First-principles data

With rSCAN, we obtain for Rb2O6IBr (R3m) (remark: doubtful: it includes the strain energy of another functional's geometry) an energy of mixing from RbO3Br and RbO3I in the R3m structure of 9.669 meV/atom.